First-principles data

Crystal; Space group; Case; Method; Result
Y6ZnSe5; C2/m; neutral Zn-on-Se antisite (site 3 of 3), 36-atom cell; DFT (PBEsol); DOS near EF (about ±0.4 eV) 0.420 states/eV per atom
tetragonal IrRh₂Zn; I4/mmm, #139; substitutional platinum impurity at the iridium site (Pt_Ir), 1 out of 8; DFT (r2SCAN); DOS near EF (about ±0.4 eV) 0.740 states/eV per atom
tetragonal TaIr; I4₁/amd, #141; substitutional niobium impurity at the tantalum site (Nb_Ta), 1 out of 18; vdW-DF-cx; DOS near EF (about ±0.4 eV) 0.609 states/eV per atom
Cr8Co; I4/mmm; neutral N interstitial, 27-atom cell; MVS; "DOS near EF (about ±0.4 eV) 0.857 states/eV per atom; electron spin polarization in an energy window around EF -4.20 %; total spin moment ms of the cell 8.004 μB; maximum atom-resolved spin moment 1.827 μB"